First-principles data

| Compound | Method | Hirshfeld partial charge on the Ni atom of the first reactant [e] | Length of the silicon–hydrogen bond that reacts in the second reactant [Å] | Si–H Mayer bond order in the second reactant (reacting bond) | Hirshfeld atomic charge q(Si) in the second reactant [e] |
|---|---|---|---|---|---|
| the gas-phase oxidative addition NiCl2 + SiH2Cl2 → NiH(SiHCl2)Cl2 | ωB97X-D3(BJ) | 0.41 | 1.47 | 0.94 | 0.35 |